At the PBEsol on HSE06 geometries level, Bi on Si's site in Si2N2O (space group Cmc21) (charge -2, spin 1/2, about C1 symmetry) (remark: this charge is never the stable one) shows a combined contribution of all bismuth atoms to the net spin magnetisation of 0.51 electrons, a combined contribution of all nitrogen atoms to the net spin magnetisation of 0.32 electrons, a combined contribution of all oxygen atoms to the net spin magnetisation of 0.11 electrons and a combined contribution of all silicon atoms to the net spin magnetisation of 0.06 electrons.